r2SCAN+rVV10 on a learned potential's paths predicts that interstitial Te (Te_{i}) diffusion in In5Te6 in C2/m (path: the easiest) has an E_mig of 1.27 eV.